transition-state theory on rev-vdW-DF2//r²SCAN+rVV10 gives the reaction Mo(cht)(CO)3 → Mo(cht)(CO)2* + CO (Mo(cht)(CO)3 = tricarbonyl(cycloheptatriene)molybdenum) at a full inhibitor layer of (dimethylamino)trimethylsilane (bound by SiMe3(NMe2) + H* → SiC3H9* + C2H7N; 2.8 per nm²) on a-SiO<sub>2</sub> with an OH site density of 4.1 sites/nm² (1.45 nm² cell, gas at 10 Pa) (remark: not checked against measurements; a spectator ligand has slipped on or left its metal; from a constrained structure, not a true saddle; one patch of a glass that a learned potential made; the slab has a lower form; with estimated vibrations) a log10 of the net rate per site in s⁻¹ at 150 °C, ignoring competing reactions of -34.7, a log10 of the net rate per site in s⁻¹ at 250 °C, ignoring competing reactions of -28.3 and a log10 of the net rate per site in s⁻¹ at 350 °C, ignoring competing reactions of -24.0.